| compound | symmetry | case | theory | remark | result |
|---|---|---|---|---|---|
| GeSi₅ | P2/c | - | HSE06 | - | calculated Eg (direct) 1.077 eV |
| PtTa2Se6 | - | sheet | PBEsol | - | WF 5.0 eV |
| Zr3N2 | R-3c | (0001) surface, 10.4 Å film | optB88-vdW | - | calculated Eg 0.0 eV |
| GdScGe | I4/mmm | - | HSE06 | doubtful: it includes the strain energy of another functional's geometry | ΔEf -0.8 eV/atom |
| GaAl₂P₂Sb(010) | Cm | film thickness 4.0 Å | PBEsol | - | ionization potential (IP) 5.6 eV |
| BaB₆ | Pm3̄m | V_{B}× center, 28-atom simulation cell | PBEsol | doubtful | total magnetic moment per cell 0.340 Bohr magnetons; largest local magnetic moment (spin contribution) 0.026 Bohr magnetons |
| BaAgAsTe₃(110) | P2₁/m | film thickness 3.9 Å | r2SCAN | - | ionization potential (IP) 4.9 eV |
| Y₃NiCu₂Al₃ | P31m | Cuᵢ× center, 27-atom simulation cell | r2SCAN | - | max. displacement of host atoms 2.311 Å |
| CaAu₂GaAl | P4/nmm | - | MACE-MPA-0 (machine-learned potential) | - | bulk modulus B 69 GPa |
| LaY₃Sc₄O₁₂ | Pm | Ti_{Sc} center (site 1 of 2), 1/8 substitution | r2SCAN | - | lattice parameter a 5.473 Å; b 7.911 Å; unit-cell parameter c 5.744 Å; mean dopant-site bond length (CN = 6) 2.061 Å; relative variation of the volume per atom -0.771 % |
| Pt₂GaSi | P2₁/m | - | r2SCAN | - | lattice parameter a 5.582 Å; b 3.541 Å; unit-cell parameter c 6.256 Å; calculated density 13.11 g/cm3; average nearest-neighbor distance 2.446 Å; lattice angle β of the conventional cell 90.31 degrees |
| Ca₂PtNi₃ | R3̄m | Ti_{Ca} center, 1/8 substitution | r2SCAN | - | near-Fermi-level density of states (DOS, window half-width ≈ 0.4 eV) 0.790 states/eV per atom |
| CaPtAl₂ | R3m | Hf_{Ca} center, 1/8 substitution | WC | - | near-Fermi-level density of states (DOS, window half-width ≈ 0.4 eV) 0.429 states/eV per atom |
| Mg3YZn3 | P63/m | (0001) surface, 6.8 Å film | PET-OMat-S (machine-learned potential) | - | specific surface energy 0.8 J m-2 |
| Ir₂AuTe₄ | Fd3̄m | V_{Te}× center, relative to the pure elements, supercell of 56 atoms | optB88-vdW | doubtful: it includes the strain energy of another functional's geometry | ΔEf 2.9 eV |
| CsKPb₂Bi₂ | Cm | - | SOGGA | - | near-Fermi-level density of states (DOS, window half-width ≈ 0.4 eV) 0.175 states/eV per atom |
| Y₃Au₂Al | P4/mmm | - | r2SCAN | - | elastic stiffness constant C33 115.8 GPa; elastic stiffness constant C44 40.24 GPa; Poisson's ratio from the Hill-averaged bulk and shear moduli 0.311; longitudinal sound speed in the polycrystalline material 3.981 km s⁻¹; shear sound speed (polycrystalline) 2.085 km s⁻¹; θD from elastic constants 243.2 K |
| LiYBr₄ | P2/m | - | HSE06+D3 | - | calculated Eg 4.3 eV |
| NbSn₂Se₂S₄ | C2/m | - | HISS | - | calculated Eg 0.0 eV |
| α-Sr₂VO₄ | I4/mmm | Ga_{V} center, 1/5 substitution | PBEsol | - | near-Fermi-level density of states (DOS, window half-width ≈ 0.4 eV) 0.256 states/eV per atom; degree of spin polarisation around EF 59.29 %; total magnetic moment per cell 2.416 Bohr magnetons; largest local magnetic moment (spin contribution) 0.466 Bohr magnetons |
| Hf₂PtS₆ | P3̄m1 | P_{S} center (site 3 of 3), 1/24 substitution | optPBE-vdW | - | substitution energy E_sub 2.8 eV |
| Ag₄Al₃ | R3 | - | vdW-DF2 | - | near-Fermi-level density of states (DOS, window half-width ≈ 0.4 eV) 0.319 states/eV per atom |
| ZnSn4 | Ccce | (001) surface, 9.8 Å film | PBEsol | - | specific surface energy 0.5 J m-2 |
| Nb2Fe3Co | R-3m | Pd substituting for Co, 1 in 4 | PBEsol | - | near-Fermi-level density of states (DOS, window half-width ≈ 0.4 eV) 1.267 states/eV per atom; degree of spin polarisation around EF 3.32 %; total magnetic moment per cell 11.05 Bohr magnetons; largest local magnetic moment (spin contribution) 1.147 Bohr magnetons |